ordered Hf₀.₅Zr₀.₅O₂ in Pc, #7, Pt incorporated on the Hf sublattice (Pt_Hf), polar orthorhombic phase, Hf and Zr in alternate (001) planes, charge -1, spin 1/2, about C1 symmetry, nucleus: Pt with 5 O at 2.02 to 2.20 Å, part of the defect and with the most spin by HSE06 hybrid DFT (remark: transition-metal guests' couplings missed their lab check; much of the isotropic part may be the PAW potential's error; the orbital term is left out, and may be large) -> ¹⁹⁵Pt principal hyperfine coupling constant (smallest in magnitude) 1225 MHz, platinum-195 hyperfine interaction principal value of second-largest magnitude 1454 MHz, principal component of A(¹⁹⁵Pt) with the largest absolute value 2034 MHz, core contribution to the ¹⁹⁵Pt Fermi-contact term (A1c) -1229 MHz